Si, Te_Si center, charge +1, spin 1/2, about Td symmetry, nucleus: Te with 4 Si at 2.64 to 2.65 Å, part of the defect, 2.64 Å from the atom with the most spin / DD-PBE0 on HSE06 geometries (remark: probably depends on the cell's size; sensitive to the k-mesh; the isotropic part lacks core polarization) / isotropic ¹²⁵Te hyperfine coupling a -3373 MHz / axial ¹²⁵Te hyperfine coupling b (A∥ = a + 2b) 0.00 MHz